[DFT-HSE06] Ni2Ru7 in Immm (remark: doubtful: it includes the strain energy of another functional's geometry): formation energy = 0.21 eV per atom
[DFT (LDA)] Sr2AsBr in R-3m, no. 166 (remark: doubtful: it includes the strain energy of another functional's geometry): formation energy = -1.71 eV per atom